Computed values

[hybrid DFT (HSE06)] BaCa₃Ir₂Ag₂N₂ (space group Fmmm, no. 69): DOS near E_F (about ±0.4 eV) = 0.340 states/eV per atom, maximum zone-centre vibrational frequency of the computational cell = 853.5 cm⁻¹, enthalpy of mixing ΔH_mix from the P4/mmm end members Ba₂IrAgN and Ca₂IrAgN = 48.06 meV atom⁻¹